- Ge-H cleavage, Ge(SiH<sub>3</sub>)<sub>3</sub>-H cluster for SiGe, OH⁻ with N(CH<sub>3</sub>)<sub>4</sub>⁺, aqueous, 3 additional explicit water molecules, 1 M preassociated etchant, alternative associative pathway, not the lowest path found: ωB97M-V/C-PCM//B3LYP-D4 (remark: this method missed its lab check; rough, as a constrained structure stands in for a saddle; ωB97M-V's barriers for Ge and SiGe are far above those from measured etch rates) Gibbs energy barrier at 25 °C (largest rise from the reactants or any minimum reached first) 124.4 kJ/mol
- the aqueous cleavage of the Si-O bond of Si(OH)2-O in the ring Si(OH)2O(SiH2O)2 (a cluster model of strained SiO2) by F⁻ with NH4⁺, 3 further explicit waters, etchant at 1 mol/L, its parts already together, associative path: ωB97M-V/C-PCM//B3LYP-D4 (remark: this method missed its lab check) Gibbs energy barrier at 25 °C (largest rise from the reactants or any minimum reached first) 41.2 kJ/mol, log10 of the Eyring rate per bond in s⁻¹ (25 °C, 1 mol/L of preassociated etchant) 5.6
- wet chemical oxidation of the Ge-Sn bond in GeSn (cluster model GeF<sub>3</sub>-SnH<sub>3</sub>) by HO<sub>2</sub>⁻ in water, 3 further explicit waters, etchant at 1 mol/L, a second alternative to the lowest path found, multistep oxidation: ωB97M-V/SMD//B3LYP-D4 (remark: this method missed its lab check; rough, as a constrained structure stands in for a saddle; probably too high, as this functional overestimates saddles with a long O-O bond) Gibbs energy barrier at 25 °C (largest rise from the reactants or any minimum reached first) 107.5 kJ/mol
- the aqueous cleavage of the Ge-Ge bond of GeH(GeH3)2-GeH3 (a cluster model of germanium) by HF with H3O⁺, 3 further explicit waters, etchant at 1 mol/L, its parts already together, dissociative path: ωB97M-V/C-PCM//B3LYP-D4 (remark: this method missed its lab check; ωB97M-V's barriers for Ge and SiGe are far above those from measured etch rates) Gibbs energy barrier at 25 °C (largest rise from the reactants or any minimum reached first) 201.5 kJ/mol, log10 of the Eyring rate per bond in s⁻¹ (25 °C, 1 mol/L of preassociated etchant) -22.5
- the aqueous cleavage of the B-O bond of [BF3-OSiH3]⁻ (a cluster model of borosilicate glass) by water (helped by H3PO4), 3 further explicit waters, etchant at 1 mol/L, an alternative to the lowest path found, dissociative path: PBE0-D3(BJ)/SMD//B3LYP-D4 (remark: this method missed its lab check; rough, as a constrained structure stands in for a saddle) Gibbs energy barrier at 25 °C (largest rise from the reactants or any minimum reached first) 130.4 kJ/mol
- solution-phase Si-Si bond oxidation of Si(OH)<sub>3</sub>-SiH<sub>2</sub>OH (Si cluster model, oxidizer: H<sub>2</sub>O<sub>2</sub>, solvent: water), 1 M etchant, +3 explicit H2O, multi-step oxidation: PBE0-D3(BJ)/SMD//B3LYP-D4 (remark: this method missed its lab check) Gibbs energy barrier at 25 °C (largest rise from the reactants or any minimum reached first) 82.6 kJ/mol, log10 of the Eyring rate per bond in s⁻¹ (25 °C, 1 mol/L of etchant) -1.7
- Si–O scission by H<sub>2</sub>F<sub>3</sub>⁻(aq) in Si(OH)<sub>3</sub>-OPO(OH)<sub>2</sub> (PSG cluster model), 3 additional explicit H₂O, etchant at 1 mol L⁻¹, alternative pathway (associative) rather than the lowest found: PBE0-D3(BJ)/SMD//B3LYP-D4 (remark: this method missed its lab check) Gibbs energy barrier at 25 °C (largest rise from the reactants or any minimum reached first) 48.1 kJ/mol
- Si–Cl bond-breaking reaction of Si(SiH<sub>3</sub>)<sub>3</sub>–Cl, a cluster model for Si following halogen-based etching, with OH⁻(aq), extra explicit waters: 4, etchant: 1 M, mechanism: associative: PBE0-D3(BJ)/SMD//B3LYP-D4 (remark: this method missed its lab check; rough, as its top isn't a saddle) Gibbs energy barrier at 25 °C (largest rise from the reactants or any minimum reached first) 34.7 kJ/mol, log10 of the Eyring rate per bond in s⁻¹ (25 °C, 1 mol/L of etchant) 6.7
- solution-phase Si-Si bond oxidation of SiH<sub>2</sub>(SiH<sub>3</sub>)-SiH<sub>3</sub> (Si cluster model, oxidizer: H<sub>2</sub>O<sub>2</sub>, solvent: water), 2 additional explicit waters, etchant concentration 1 mol L⁻¹, via a stepwise oxidation mechanism, not the lowest route located: DLPNO-CCSD(T)/CBS//B3LYP-D4 plus ωB97M-V/SMD solvation (remark: this method missed its lab check; a structure keeps a stray imaginary mode) Gibbs energy barrier at 25 °C (largest rise from the reactants or any minimum reached first) 130.7 kJ/mol
- the aqueous oxidation of the Si-Si bond of Si(OH)F-Si on an edge of a ten-atom cage cut from silicon and capped with H, as on a (100) face (a cluster model of silicon) by H2O2 with HCl, 3 further explicit waters, etchant at 1 mol/L, its parts already together, multistep oxidation: r2SCAN-D4/SMD//B3LYP-D4 (remark: this method missed its lab check) Gibbs energy barrier at 25 °C (largest rise from the reactants or any minimum reached first) 48.8 kJ/mol, log10 of the Eyring rate per bond in s⁻¹ (25 °C, 1 mol/L of preassociated etchant) 4.3
- Si-O bond cleavage of SiH<sub>3</sub>-OH by aqueous OH⁻, extra explicit waters: 3, etchant: 1 M, mechanism: associative: LC-ωPBE-D3(BJ)/SMD//B3LYP-D4 (remark: this method missed its lab check) Gibbs energy barrier at 25 °C (largest rise from the reactants or any minimum reached first) 50.6 kJ/mol, log10 of the Eyring rate per bond in s⁻¹ (25 °C, 1 mol/L of etchant) 3.9
- the aqueous oxidation of the Si-C bond of Si(OH)2F-CH2SiH3 (a cluster model of SiC or SiCO) by peracetic acid, 3 further explicit waters, etchant at 1 mol/L, multistep oxidation: ωB97M-V/C-PCM//B3LYP-D4 (remark: this method missed its lab check; probably too high, as this functional overestimates saddles with a long O-O bond) Gibbs energy barrier at 25 °C (largest rise from the reactants or any minimum reached first) 157.6 kJ/mol, log10 of the Eyring rate per bond in s⁻¹ (25 °C, 1 mol/L of etchant) -14.8
- the aqueous cleavage of the Si-O bond of SiH3-OH by acid hydrolysis with H3O⁺, 3 further explicit waters, etchant at 1 mol/L, associative path: ωB97M-V/C-PCM//B3LYP-D4 (remark: this method missed its lab check; probably too high, as the hydronium must stay beside the bond) Gibbs energy barrier at 25 °C (largest rise from the reactants or any minimum reached first) 41.3 kJ/mol, log10 of the Eyring rate per bond in s⁻¹ (25 °C, 1 mol/L of etchant) 5.6
- the aqueous oxidation of the Si-H bond of SiH(SiH3)2-H (a cluster model of silicon) by HO2⁻, 4 further explicit waters, etchant at 1 mol/L, multistep oxidation: r2SCAN-D4/SMD//B3LYP-D4 (remark: this method missed its lab check) Gibbs energy barrier at 25 °C (largest rise from the reactants or any minimum reached first) 42.3 kJ/mol, log10 of the Eyring rate per bond in s⁻¹ (25 °C, 1 mol/L of etchant) 5.4
- H<sub>3</sub>O⁺-mediated hydrolytic cleavage of the Si–Si bond in the silicon model cluster SiH<sub>2</sub>(OH)-SiH<sub>3</sub> in aqueous acid, 3 additional explicit H₂O, etchant at 1 mol L⁻¹, alternative pathway (associative) rather than the lowest found: r2SCAN-D4/SMD//B3LYP-D4 (remark: this method missed its lab check; probably too high, as the hydronium must stay beside the bond) Gibbs energy barrier at 25 °C (largest rise from the reactants or any minimum reached first) 151.6 kJ/mol
- Si-Si bond oxidation of SiH<sub>3</sub>-SiH<sub>3</sub> (silicon cluster model) by HO<sub>2</sub>⁻ in aqueous solution, cluster-continuum, 1 added explicit waters, etchant at 1 M, stepwise oxidative path: DLPNO-CCSD(T)/CBS//B3LYP-D4 plus ωB97M-V/SMD solvation (remark: this method missed its lab check; with so few waters the barrier may be far off) Gibbs energy barrier at 25 °C (largest rise from the reactants or any minimum reached first) 30.8 kJ/mol, log10 of the Eyring rate per bond in s⁻¹ (25 °C, 1 mol/L of etchant) 7.4
- HF/H<sub>3</sub>O⁺ cleavage of the Si–H bond of the silicon model cluster Si(SiH<sub>3</sub>)(OH)<sub>2</sub>–H in water, 3 additional explicit water molecules, 1 M preassociated etchant, alternative associative pathway, not the lowest path found: PBE0-D3(BJ)/SMD//B3LYP-D4 (remark: this method missed its lab check) Gibbs energy barrier at 25 °C (largest rise from the reactants or any minimum reached first) 63.1 kJ/mol
- NH<sub>3</sub>-mediated hydrolytic cleavage of the Si–Si bond of the silicon model cluster SiF<sub>3</sub>-SiH<sub>3</sub> in water, extra explicit waters: 3, etchant: 1 M, mechanism: associative: DLPNO-CCSD(T)/CBS//B3LYP-D4 plus ωB97M-V/SMD solvation (remark: this method missed its lab check) Gibbs energy barrier at 25 °C (largest rise from the reactants or any minimum reached first) 75.4 kJ/mol, log10 of the Eyring rate per bond in s⁻¹ (25 °C, 1 mol/L of etchant) -0.4
- the aqueous cleavage of the Si-N bond of SiF3-N(SiH3)2 (a cluster model of silicon nitride) by OH⁻, 4 further explicit waters, etchant at 1 mol/L, an alternative to the lowest path found, associative path: LC-ωPBE-D3(BJ)/SMD//B3LYP-D4 (remark: this method missed its lab check; rough, as a constrained structure stands in for a saddle; ωB97M-V's Si-N barriers are far below those from measured etch rates) Gibbs energy barrier at 25 °C (largest rise from the reactants or any minimum reached first) 76.7 kJ/mol
- aqueous-phase oxidation of GeH<sub>3</sub>-SiH<sub>3</sub> at its Ge-Si bond by a peracetic acid/HF mixture (SiGe cluster model), 3 more explicit waters, c(etchant) = 1 mol/L, etchant preassembled, oxidation in one step: r2SCAN-D4/SMD//B3LYP-D4 (remark: this method missed its lab check; ωB97M-V's barriers for Ge and SiGe are far above those from measured etch rates) Gibbs energy barrier at 25 °C (largest rise from the reactants or any minimum reached first) 74.6 kJ/mol, log10 of the Eyring rate per bond in s⁻¹ (25 °C, 1 mol/L of preassociated etchant) -0.3
- the aqueous oxidation of the Si-H bond of SiH3-H by H2O2 with F⁻, 3 further explicit waters, etchant at 1 mol/L, its parts already together, an alternative to the lowest path found, multistep oxidation: PBE0-D3(BJ)/SMD//B3LYP-D4 (remark: this method missed its lab check) Gibbs energy barrier at 25 °C (largest rise from the reactants or any minimum reached first) 113.9 kJ/mol
- OH⁻-induced splitting of In(OH)<sub>2</sub>(H<sub>2</sub>O)-PH<sub>2</sub> (InP model cluster) at its In–P bond under aqueous conditions, hydrolysis, alternative to the lowest path located, +4 explicit H2O, 1 M etchant: LC-ωPBE-D3(BJ)/SMD//B3LYP-D4 (remark: this method missed its lab check; the metal has fewer neighbors than in many solids, so may react far more easily than its film; the metal may hold too few waters; ωB97M-V's barriers on metals are below measured ones) Gibbs energy barrier at 25 °C (largest rise from the reactants or any minimum reached first) 95.8 kJ/mol
- aqueous reaction between the OH⁻ anion and SiH<sub>2</sub>(OH)-H that breaks the Si–H bond, extra explicit waters: 3, etchant: 1 M, mechanism: associative: ωB97M-V/C-PCM//B3LYP-D4 (remark: this method missed its lab check) Gibbs energy barrier at 25 °C (largest rise from the reactants or any minimum reached first) 56.7 kJ/mol, log10 of the Eyring rate per bond in s⁻¹ (25 °C, 1 mol/L of etchant) 2.9
- H<sub>3</sub>PO<sub>4</sub>-mediated Si–O bond scission in the SiO<sub>2</sub> model cluster Si(OH)<sub>2</sub>F-OSi(OH)<sub>3</sub> in water, 4 additional explicit H₂O, etchant at 1 mol L⁻¹, alternative pathway (associative) rather than the lowest found: ωB97M-V/SMD//B3LYP-D4 (remark: this method missed its lab check) Gibbs energy barrier at 25 °C (largest rise from the reactants or any minimum reached first) 69.5 kJ/mol